Calculated properties

crystal  symmetry  method  average volume per atom [Å³/atom]
orthorhombic LiCe2O3H  Immm  DFT-PBEsol  11.2